DFT results

Within PET-OMat-S+D3(BJ) (machine-learned potential), WMo<sub>2</sub>Se<sub>6</sub> in #8 is found to have a lowest optical phonon frequency at Γ (imaginary shown as negative) of 88.47 cm-1.